Calculations on C10H12Br2CuN4O2 in P-1, triclinic (under 4 GPa pressure) with r²SCAN+D3(BJ)-ATM yield a net spin moment of 0.03 Bohr magnetons per atom.
Calculations on CrRh6Sn in P4/mmm, tetragonal with HSE06 yield a net spin moment of 0.19 Bohr magnetons per atom.
Calculations on Ru2FeAl in Fm-3m (+0.8% biaxial strain in the (110) plane) with r2SCAN (remark: not the ground state) yield a net spin moment of 0.81 Bohr magnetons per atom.
With PBEsol, we obtain for Ru3PtNi2 in P3m1, trigonal a net spin moment of 0.18 Bohr magnetons per atom.
Calculations on MnAu2Ga in Fm-3m, cubic (using the MnRh2Ga cell parameters) with PBEsol yield a net spin moment of 0.88 Bohr magnetons per atom.
With r2SCAN, we obtain for U2Rh2In in P4/mbm a net spin moment of 0.86 Bohr magnetons per atom.
With PBEsol, we obtain for FeSnAl in I4mm a net spin moment of 0.33 Bohr magnetons per atom.
With r2SCAN, we obtain for Zr8V3CrIr4 in Pm-3m, cubic a net spin moment of 0.42 Bohr magnetons per atom.
Calculations on VGeO4 in I-4, tetragonal with r²SCAN+D3(BJ)-ATM yield a net spin moment of 0.17 Bohr magnetons per atom.
Calculations on Ruddlesden–Popper Sr3V2O7 (under 4.5 GPa pressure) with LDA yield a net spin moment of 0.00 Bohr magnetons per atom.
With r2SCAN, we obtain for Ti2Fe2Ir2SnAl in P-4m2, tetragonal (under uniaxial strain of -2% in the [110] direction) a net spin moment of 0.13 Bohr magnetons per atom.
With PBEsol, we obtain for Ti2FeCoNi2GaAl in Pmm2, orthorhombic a net spin moment of 0.06 Bohr magnetons per atom.
With r2SCAN, we obtain for V2Cu3Ni3 in Pmmm a net spin moment of 0.64 Bohr magnetons per atom.
With PBEsol+SOC, we obtain for Co7Au in Fm-3m, cubic a net spin moment of 1.47 Bohr magnetons per atom.
With PBEsol, we obtain for Co2Pt2NiAl5 in Amm2, orthorhombic a net spin moment of 0.06 Bohr magnetons per atom.
Calculations on AgTlVF6 in F-43m, cubic (-4.5% equibiaxial strain in (111), other strain components zero) with PBEsol yield a net spin moment of 0.11 Bohr magnetons per atom.